We ran HSE06 on r²SCAN+rVV10 geometries on AbbA BccB stacking of GaSe-type Ga2SSe (Se-Ga-Ga-S from the bottom) on GaSe-type Ga2SSe (S-Ga-Ga-Se from the bottom) (stacking written from the bottom layer up, anion sites capitalized) (remark: not checked against measurements) and found that its valence band maximum relative to the vacuum above (at 0.17 of the way from Γ to K) is -6.345 eV, its share of the valence band maximum on layer 1 from the bottom is 49 %, its share of the valence band maximum on layer 2 from the bottom is 51 %, its conduction band minimum relative to the vacuum above (at M) is -3.671 eV, its share of the conduction band minimum on layer 1 from the bottom is 55 % and its share of the conduction band minimum on layer 2 from the bottom is 45 %.